First-principles data

Formula & Symmetry & Case & Theory & Remark & Result \\
\hline
FeSb$_{2}$ & #58 & (0 1 0) surface, 12.9 Å slab & PBE & doubtful & electronic density of states near the Fermi level (within about 0.2 eV) 0.652 states/eV per atom \\
Th$_{2}$Cu & #140 & (1 0 1) surface, 6.7 Å slab & r²SCAN+D3(BJ) & - & electronic density of states near the Fermi level (within about 0.2 eV) 1.281 states/eV per atom \\
WMoSi4 & C2/m & (100) surface, 3.9 Å film & PBEsol & - & electronic density of states near the Fermi level (within about 0.2 eV) 1.130 states/eV per atom \\
LiMgPdSn-type VFeCoAl & - & (1 1 0) surface, 6.0 Å slab & PBEsol & - & electronic density of states near the Fermi level (within about 0.2 eV) 0.838 states/eV per atom; spin polarization near the Fermi level -5.63 %; maximum atom-resolved spin moment 0.727 μB \\